SrAg$_2$SiSe$_3$S [P1, #1] was studied in r2SCAN+rVV10 and r2SCAN (remark: signs depend on the cell's orientation), where its piezoelectric coefficient d$_{21}$ equals -0.6 pC/N, its piezoelectric coefficient d$_{22}$ equals -1.7 pC/N, its piezoelectric coefficient d$_{23}$ equals 3.4 pC/N, its piezoelectric coefficient d$_{24}$ equals -1.5 pC/N, its piezoelectric coefficient d$_{25}$ equals 6.2 pC/N and its piezoelectric coefficient d$_{26}$ equals 1.0 pC/N.